Calculated properties

- Cd4ZnS4Te (space group R3m), (11-20) surface, 4.1 Å film: PBEsol electron affinity 3.68 eV